SiGeC2 [P-4m2] by CHGNet 0.3.0 (machine-learned potential) => ΘD (elastic) 484.7 K
GeSb2Te4 (GST124), neutral vacancy on the Te sublattice (VTe) (next to 3 Ge) in a sheet, supercell size: 28 atoms by BLYP (remark: doubtful) => E_vac − EF 3.79 eV
ZnHf4Si [I422], (1 0 0) slab, slab thickness = 9.9 Å by PET-OMAD-S (machine-learned potential) => surface formation energy 2.26 J m⁻²
YSc2InN4 [C2/m], neutral Sc-on-Y antisite, 32-atom cell, from the pure elements by optB88-vdW (remark: doubtful: it includes the strain energy of another functional's geometry) => energy of formation -0.40 eV
zinc-blende titanium monocarbide [F-43m] by PBE0 => theoretical band gap Eg 1.79 eV
Li2BaMgP2O8 [P-3] by PBEsol+D3 (remark: doubtful) => hole effective mass (harmonic mean over directions) 3.106 m0
CoFe3 [Pmma] by DFT-PBEsol => volume per atom 11.1 A^3/atom
Ga8Te2Se3S3 [P3m1] by PBE+D3 (remark: doubtful: it includes the strain energy of another functional's geometry) => E_mix (ref. Ga4TeSe3 and Ga4TeS3, both P3m1) 5.437 meV per atom
V4Fe4Bi3Sb [P-43m] by SevenNet-0 (machine-learned potential) => volume per atom 17.3 A^3/atom
HfSnO4 [Cmmm], (1 0 0) slab, slab thickness = 6.8 Å by DFT-r2SCAN => ionization potential (IP) 8.00 eV
Co (cobalt) [Fm-3m], (0 0 1) slab, slab thickness = 8.7 Å by DFT-PBEsol => nearest-neighbor distance averaged over all atoms 2.418 angstrom, film thickness (nucleus to nucleus) 6.843 angstrom, minimum atomic pair distance r_min 2.409 angstrom
In3YN4 [Pm-3m], Se dopant on a N site (SeN) (next to 4 In and 2 Y), 1 out of 16 by DFT-r2SCAN => cell length a 4.821 angstrom, ⟨dNN⟩ (dopant site, 6-fold coordination) 2.620 angstrom, volumetric strain based on volume per atom 5.696 %
GaInP2 [Cm] by DFT-PBE => theoretical band gap Eg 0.88 eV; vs observed: Ga0.5In0.5P (alloy, F-43m): band gap = 1.98 eV
InNbO4 (indium niobate) [P2/c], (0 0 1) slab, slab thickness = 5.2 Å by DFT-PBE => electron affinity (EA) 4.41 eV
HfCs2S3 [P2_1/m], (0 1 0) slab, slab thickness = 7.7 Å by HSE06@PBE => theoretical direct band gap 3.683 eV
TaCu3Te3Se [R3m] by DFT-PBEsol => effective mass of electrons 0.95 m0
GaScMgO4 [R3m], (11-20) slab, slab thickness = 6.6 Å by RPBE => ionization potential (IP) 5.62 eV
La2TaSbO8 [Cm] by DFT-PBEsol => effective mass of electrons 1.47 m0
Cd4LaNaP4 [P2/m], (1 0 0) slab, slab thickness = 21.0 Å by HSE06@PBE => electron affinity (EA) 3.03 eV
W4Nb [I4/mmm], (1 1 0) slab, slab thickness = 9.0 Å by DFT-r2SCAN => E_vac − EF 4.73 eV
Co4HfZrSi3Ge [Amm2] by DFT (LDA) => ΔHf -0.81 eV/atom
beta-TaNO, (0 0 1) slab, slab thickness = 10.1 Å by DFT (LDA) => nearest-neighbor distance averaged over all atoms 1.959 angstrom, film thickness (nucleus to nucleus) 9.801 angstrom, minimum atomic pair distance r_min 1.896 angstrom
HfGeZr2O8 [P-42m] by AM05 (remark: doubtful: it includes the strain energy of another functional's geometry) => E_mix (ref. HfZrO4 and GeZrO4, both Pban) -37.43 meV per atom
SrBa3S6 [Imm2] by PET-OMat-S+D3(BJ) (machine-learned potential) => ΘD (elastic) 225.5 K
LiNO3 (lithium nitrate) [R-3c] by DFT-HSE06 => theoretical band gap Eg 5.04 eV
rock-salt barium monoxide [Fm-3m], (1 1 0) slab, slab thickness = 9.9 Å by DFT-PBEsol => electron affinity (EA) 1.25 eV; vs observed: BaO (Fm-3m): electron affinity = 1 eV (single crystal, approximate value, optical)
GeBi4Te7 [P-3m1], neutral Te vacancy (site 1 of 4), 36-atom cell, from the pure elements by rVV10 => energy of formation 1.67 eV
GeSiN2O [Cc], (0 1 0) slab, slab thickness = 11.3 Å by DFT (LDA) => theoretical direct band gap 2.535 eV
Al3ScN4 [Cm], (0 1 0) slab, slab thickness = 4.8 Å by optB88-vdW => electron affinity (EA) 2.87 eV
ZnCl2 (zinc dichloride) [Pna2_1], (1 0 0) slab, slab thickness = 9.6 Å by DFT-PBEsol => nearest-neighbor distance averaged over all atoms 2.197 angstrom, film thickness (nucleus to nucleus) 7.990 angstrom, minimum atomic pair distance r_min 2.134 angstrom
WHfO4 [P4/mmm] by DFT-PBEsol => ΔHf -2.51 eV/atom
Fe (iron) [Fm-3m], (1 1 1) slab, slab thickness = 5.9 Å by DFT (LDA) (remark: doubtful) => E_vac − EF 5.32 eV; vs observed: Fe (bcc, Im-3m): work function = 4.81 eV (single crystal, (111) face, photoemission)